{"compound": "Ge2SeSn2Te3", "system": "2D form", "method": "DFT (PBE)", "nearest-neighbor distance averaged over all atoms [Å]": 2.738, "out-of-plane distance between the outermost atoms [Å]": 3.061, "lattice constant a [Å]": 8.691, "b [Å]": 9.212, "average nearest-neighbor distance around Se (CN = 3) [Å]": 2.666, "average nearest-neighbor distance around Te (CN = 3) [Å]": 2.959}
{"compound": "As7Ga2In6P", "space_group": "Pm", "system": "As-site Se (site 2 of 7), 1 in 14", "method": "DFT (LDA)", "remark": "doubtful: it includes the strain energy of another functional's geometry", "substitutional energy [eV]": -0.1}